Q: What does MACE-MPA-0 (machine-learned potential) give for tetragonal intermetallic Fe₂Co₃Ni₃ [#99]?
A: The C44 is 119.0 GPa, the ν_VRH is 0.304, the polycrystalline longitudinal sound velocity is 5.770 km s⁻¹, the aggregate shear-wave velocity VS is 3.064 km s⁻¹ and the Debye temperature derived from elastic moduli is 455.0 K.

Task: estimate the PBE result for CoFe3B4 [Pm] (-1.2% biaxial strain in the (010) plane).
Answer: maximum first-shell bond length around boron 1.816 Å and lattice strain perpendicular to the (010) planes 1.252 %

Task: estimate the PBE+D3 result for trigonal SnSi₅C₆ [#156] (-2.4% biaxial strain in the (0001) plane, other dimensions held).
Answer: hole conductivity effective mass (directional harmonic mean) 0.614 m0, strain energy 22.63 meV per atom and mean biaxial stress (tension positive) -14.16 GPa

Task: estimate the LDA result for hexagonal Cu₂Br₃I [#187].
Answer: average volume per atom 25 Å^3/atom

Task: estimate the MACE-MPA-0 (machine-learned potential) result for trigonal hafnium zirconium vanadium nitride HfZr₃V₂N₆ [#164].
Answer: bulk modulus B0 226 GPa

Q: What does PBEsol give for Ge3Si5 [Cm] (+1.5% uniaxial strain along [100], other dimensions held) (remark: without LO-TO splitting)?
A: The highest optical phonon frequency at Γ is 481 cm⁻¹.

Task: estimate the r2SCAN+rVV10 result for hexagonal ScB₅N₆ [#187] (on the lattice of AlB5N6).
Answer: calculated bandgap 0.0 eV

Q: What does PBEsol give for rhombohedral Mg₂AsI [#160] (remark: without LO-TO splitting)?
A: The highest optical phonon frequency at Γ is 344 cm⁻¹.